K3Na2SiP3 (P21/c) was studied in r²SCAN, where its volume equals 25.2 Å³ per atom.
Within r²SCAN, Zr2MoN3 (Cmcm) is found to have a volume of 11.3 Å³ per atom.
CuF (P3121) was studied in r²SCAN, where its magnetic moment equals 0.00 μB per atom.
Within r2SCAN+U, the CuFeO2 (210) surface (P41212) is found to have a surface energy of 0.89 J/m².
Within r²SCAN, GaRuO4 (P21/c) is found to have a volume of 10.3 Å³ per atom.
Within r²SCAN, Ti2RuSi (R-3m) is found to have a volume of 15.0 Å³ per atom.
Within r²SCAN, Mg3Mn2N4 (Cmcm) is found to have a magnetic moment of 0.00 μB per atom.
Within r2SCAN+rVV10, Sr2ZnGeS5 (Pbca) is found to have a formation energy of -1.49 eV per atom.